First-principles data

We ran r2SCAN+rVV10 with HSE06 band edges on single-layer GeSe contacted by Al(111) (remark: this method failed a lab check: a barrier's change between two contacts, against spectra) and found that its electron injection barrier is 0.806 eV and its hole injection barrier is 1.06 eV.
When TiNBr on InSe is calculated with r2SCAN+rVV10 with HSE06 band edges, the conduction band offset of TiNBr with respect to InSe is -1.26 eV.
When cubic SrTiO$_{3}$(110) deposited on cubic KMgF$_{3}$(110), fit 2 is calculated with r2SCAN+rVV10 with HSE06 band edges, the valence band offset of SrTiO$_{3}$ with respect to KMgF$_{3}$ is 3.36 eV and the conduction band offset of SrTiO$_{3}$ with respect to KMgF$_{3}$ is -3.10 eV.
When fcc Ni(111)/trigonal Sb$_{2}$Te(0001) is calculated with r2SCAN+rVV10, the work of separation is 1.80 J/m^2, the shortest nearest-neighbour distance across the interface is 2.55 angstrom and the junction contact potential is 0.559 eV.
We ran r2SCAN+rVV10 with HSE06 band edges on tetragonal SrTiN$_{2}$(001) deposited on cubic GaP(100) and found that its valence band offset of SrTiN$_{2}$ with respect to GaP is -0.581 eV and its conduction band offset of SrTiN$_{2}$ with respect to GaP is -0.877 eV.
We ran r2SCAN with HSE06 band edges on the ZnS(001)/Yb$_{3}$Ge$_{5}$ interface (remark: this method failed a lab check: a barrier's change between two contacts on one III–V crystal; this method failed a lab check: a barrier's change between two nitrides or other such compounds on Si or Ge) and found that its electron injection barrier is 0.525 eV and its hole injection barrier is 2.83 eV.
When monolayer Sb2Te3 on TiN(110) is calculated with r2SCAN+rVV10 (remark: the sheet didn't stay whole), the unrelaxed work of adhesion is 1.45 J/m^2, the equilibrium interlayer distance d$_{eq}$ is 2.53 angstrom, the contact work function is 3.07 eV and the shift of the vacuum level caused by the 2D overlayer is 1.14 eV.
We ran r2SCAN+rVV10 on hexagonal HfB$_{2}$(11$\bar{2}$0)/SiO$_{2}$(110) [I$\bar{4}$2d] and found that its shortest nearest-neighbour distance across the interface is 1.49 angstrom.
We ran r2SCAN+rVV10 on cubic PbSe(110)/zircon-type ZrSiO$_{4}$(100) and found that its work of separation is 0.898 J/m^2, its shortest nearest-neighbour distance across the interface is 2.34 angstrom and its interface dipole potential is -0.557 eV.
When orthorhombic Ca$_{2}$SnO$_{4}$(010)/tetragonal SnO$_{2}$(101), fit 3 is calculated with r2SCAN+rVV10, the work of separation is 1.44 J/m^2, the shortest nearest-neighbour distance across the interface is 2.07 angstrom and the interface dipole potential is -2.27 eV.
We ran r2SCAN+rVV10 with HSE06 band edges on I4/mmm In(001) on I4/mmm Ca2ZnN2(001) (remark: this method failed a lab check: a barrier's change between two metals on one substrate) and found that its electron injection barrier is 0.525 eV and its hole injection barrier is 1.07 eV.
When single-layer arsenene contacted by 1T-TaS$_{2}$ is calculated with r2SCAN+rVV10 with HSE06 band edges (remark: this method failed a lab check: a barrier's change between two contacts, against spectra), the electron injection barrier is 1.31 eV and the hole injection barrier is 0.795 eV.
When a film of ZrSi on ZrO$_{2}$ is calculated with r2SCAN (remark: a learned potential made the glass; this method failed a lab check: effective work function on HfO₂), the eWF is 3.74 eV.
When R3m BaTiO3(11-20) on F-43m GaAs(110) is calculated with r2SCAN+rVV10, the work of separation is 1.14 J/m^2, the shortest nearest-neighbour distance across the interface is 1.97 angstrom and the interface dipole potential is -1.73 eV.
We ran r2SCAN+rVV10 on tetragonal SrGa$_{4}$(101)/hexagonal Re(10$\bar{1}$0) and found that its work of separation is 3.41 J/m^2, its shortest nearest-neighbour distance across the interface is 2.57 angstrom and its junction contact potential is -0.450 eV.
When the β-Al$_{0.25}$In$_{0.25}$Ga$_{1.5}$O$_{3}$/β-AlIn$_{x}$Ga$_{1-x}$O$_{3}$ (x = 0.5) heterojunction, pseudomorphic on β-In$_{0.25}$Ga$_{1.75}$O$_{3}$(010) is calculated with a dielectric-dependent hybrid+SOC, the conduction band offset of β-AlIn$_{0.5}$Ga$_{0.5}$O$_{3}$ with respect to β-Al$_{0.25}$In$_{0.25}$Ga$_{1.5}$O$_{3}$ is 0.114 eV, the computed bandgap of β-Al$_{0.25}$In$_{0.25}$Ga$_{1.5}$O$_{3}$ is 4.90 eV and the computed bandgap of β-AlIn$_{0.5}$Ga$_{0.5}$O$_{3}$ is 5.09 eV.